DFT results

Q: What does r²SCAN+SOC give for AuCa2 [Cmce] (-0.5% uniaxial strain parallel to [100])?
A: The mean density of states in a window of roughly ±0.2 eV centred on EF is 0.770 states/eV per atom.

Task: estimate the rev-vdW-DF2 result for ReWSSe3 [Pmn2_1].
Answer: mean density of states in a window of roughly ±0.4 eV centred on EF 0.374 states/eV per atom

Task: estimate the PBEsol result for SrIrZnGa [R3m] (remark: without LO-TO splitting).
Answer: highest optical phonon frequency at Γ 228 cm^-1

Q: What does r2SCAN give for ZnMg2SSe2 [Cmc2_1]?
A: The lowest Γ-point phonon frequency excluding acoustic modes (imaginary reported as negative) is 63.26 cm^-1, the direction-averaged optical dielectric constant is 4.624 and the n_avg (long-wavelength limit, mean over directions) is 2.150.

Q: What does PBEsol give for Au2SrBa [P4/mmm]?
A: The elastic stiffness c33 is 65.54 GPa, the elastic stiffness c44 is 18.07 GPa, the Drude plasma energy ħω_p averaged over directions is 4.897 eV, the free-carrier plasma energy in the ab plane is 4.857 eV, the Drude plasma energy ħω_p along the c axis is 4.976 eV and the directionally averaged resistivity–mean free path product is 13.42 10⁻¹⁶ Ω m².

Q: What does LDA give for Ge3Se2S [P-1] (remark: doubtful: it includes the strain energy of another functional's geometry)?
A: The ΔE_mix vs. R-3m GeSe and R-3m GeS is 0.737 meV atom⁻¹.

Task: estimate the r2SCAN result for Pt3Cu [Pmmm].
Answer: average volume per atom 14.5 Å^3/atom

Task: estimate the LDA result for MnLa2Ba [R3m] (remark: doubtful: it relaxed to a cell whose proportions differ from the given one's by over 8%).
Answer: theoretical band gap Eg 0.00 eV

Task: estimate the MS2 result for Mg3CdTeS3 [R3m] (+0.5% uniaxial strain along [11-20]).
Answer: theoretical smallest valence-to-conduction band gap at the same k-point 2.007 eV

Task: estimate the PET-OMat-S (machine-learned potential) result for InZrY [P6_3/mmc] (remark: without LO-TO splitting).
Answer: highest optical phonon frequency at Γ 171 cm^-1

Q: What does r²SCAN+rVV10 give for W4HfSe10 [P-3m1]?
A: The mean density of states in a window of roughly ±0.4 eV centred on EF is 0.425 states/eV per atom.

Q: What does vdW-DF give for NiCuV [P-6m2] (lattice parameters set to VPtNi values) (remark: doubtful)?
A: The net magnetic moment μ is 0.00 μB per atom.

Task: estimate the r2SCAN result for MnPd2In [Fm-3m].
Answer: mass density 9.807 g cm⁻³, nearest-neighbor distance averaged over all atoms 2.761 Å, cell length a 6.375 Å and average distance from the Mn site to its 8 nearest neighbors 2.761 Å
In experiments on it, a = 6.373 Å (L2_1).

Task: estimate the r2SCAN result for Sr2AsBr [R-3m] ((0001) plane strained biaxially by +3.6%).
Answer: average volume per atom 34.6 Å^3/atom

Task: estimate the r2SCAN result for MoW2 [P4/mmm].
Answer: mass density 16.23 g cm⁻³, nearest-neighbor distance averaged over all atoms 2.738 Å, cell length a 3.160 Å, unit-cell edge length c 9.499 Å and first-shell ⟨d⟩ at the W site 2.892 Å

Task: estimate the MACE-MPA-0 (machine-learned potential) result for HgNaSbSe4 [I-4] (remark: doubtful: it relaxed to a cell whose proportions differ from the given one's by over 8%).
Answer: bulk modulus K 12 GPa

Task: estimate the LDA result for InZr4MgC2 [P-6m2].
Answer: mean density of states in a window of roughly ±0.2 eV centred on EF 0.617 states/eV per atom

Task: estimate the PET-OMat-S+D3(BJ) (machine-learned potential) result for In2Cd2Zn3S8 [F222] ((001) plane strained biaxially by -1.2%).
Answer: lowest Γ-point phonon frequency excluding acoustic modes (imaginary reported as negative) 39.98 cm^-1

Task: estimate the r2SCAN result for PbHfO3 [P21/m].
Answer: cell length a 5.341 Å, unit-cell parameter b 3.427 Å, unit-cell edge length c 8.306 Å, mass density 9.677 g cm⁻³, nearest-neighbor distance averaged over all atoms 2.142 Å and interaxial angle β in the conventional cell 101.8 deg

Q: What does optPBE-vdW give for Be2SbN3 [Cmc2_1] (10 GPa)?
A: The average volume per atom is 9.4 Å^3/atom.

Task: estimate the PBEsol result for Zr2N [P-3m1] (remark: without LO-TO splitting).
Answer: highest optical phonon frequency at Γ 509 cm^-1

Q: What does PET-OMAD-S (machine-learned potential) give for Hg4BeSe5 [I-4]?
A: The lowest Γ-point phonon frequency excluding acoustic modes (imaginary reported as negative) is 25.69 cm^-1.

Task: estimate the PBEsol result for Tl2PdCl6 [Fm-3m].
Answer: VRH shear modulus G 9.04 GPa, Young's modulus (Voigt–Reuss–Hill average) 23.58 GPa, elastic stiffness c11 29.00 GPa, elastic stiffness c12 15.68 GPa, elastic stiffness c44 11.09 GPa and Poisson's ratio (Hill) 0.305

Task: estimate the PBEsol result for InSc2N3 [P-3m1] (8 GPa).
Answer: theoretical smallest valence-to-conduction band gap at the same k-point 2.047 eV